First-principles data

Calculations on the WGeSi(100) surface (I4mm) (t$_{film}$ = 6.5 Å) with LDA yield a work function φ of 5.10 eV.

With LDA, we obtain for a neutral copper monovacancy (VCu) in WMoCuAl$_{5}$ (P4/mmm) (32 atoms per supercell) a N(E) within ~0.4 eV of E$_{F}$ of 0.199 states/eV per atom.

Calculations on a nanosheet of Ni$_{3}$Cl$_{5}$Br (Cm) (1L) with vdW-DF2 yield a largest single-site spin moment (m$_{max}$) of 1.444 μB.

Calculations on a neutral oxygen monovacancy (VO) (next to 3 Mg and 3 Zn) in Mg$_{3}$Zn$_{2}$O$_{5}$ (C2/m) (30 atoms per supercell) with PBEsol yield a theoretical largest E$_{g}$ near the Fermi energy of 2.437 eV and a theoretical electronic gap between occupied and empty levels of 2.437 eV.

Calculations on NbReSi4 (C2/m) with PBE yield a volume per atom of 13.9 Å³/atom.

With PBE0@PBE, we obtain for the LiSi$_{2}$N$_{3}$(110) surface (Cmc2$_{1}$) (t$_{film}$ = 13.8 Å) a theoretical smallest valence-to-conduction band gap at the same k-point of 6.047 eV.

Calculations on the YLuO$_{3}$(11$\bar{2}$0) surface (P6$_{3}$/mmc) (t$_{film}$ = 3.6 Å) with PBEsol yield a VBM depth below vacuum of 5.19 eV.

With PBEsol, we obtain for the (10-10) surface of FePd (P63/mmc) (6.9 Å film) an avg. NN distance r$_{NN}$ of 2.544 angstrom, a distance between the top and bottom atomic planes of the slab of 5.647 angstrom and a shortest interatomic distance of 2.452 angstrom.

Calculations on TiNbGe2 (Cmmm) with PBEsol yield a cell parameter a of 3.599 angstrom, a lattice parameter b of 4.693 angstrom, a lattice parameter c of 7.595 angstrom, a mass density of 7.407 g/cm³, an avg. NN distance r$_{NN}$ of 2.598 angstrom and a shortest interatomic distance of 2.579 angstrom.

With PBEsol, we obtain for the (100) surface of HfSi2 (Fddd) (5.0 Å film) a surface energy σ of 2.07 J/m^2.

With PBE, we obtain for the CoB$_{4}$(010) surface (Pnnm) (t$_{film}$ = 8.0 Å) a N(E) within ~0.2 eV of E$_{F}$ of 0.336 states/eV per atom.

With MACE-MPA-0 (machine-learned potential), we obtain for the ilmenite-type MgGeO$_{3}$(0001) surface (t$_{film}$ = 9.2 Å) a surface energy σ of 1.02 J/m^2.